We ran DD-PBE0 on HSE06 geometries on the Pb_{Hf} defect in baddeleyite-type HfO2 (charge +1, spin 1/2, about C1 symmetry, nucleus: Hf with 7 O at 2.04 to 2.22 Å, 2.17 Å from the atom with the most spin) (remark: the isotropic part lacks core polarization) and found that its ¹⁷⁷Hf Fermi contact hyperfine interaction is -15.7 MHz and its ¹⁷⁷Hf anisotropic hyperfine parameter b (A∥ = a + 2b) is -0.66 MHz.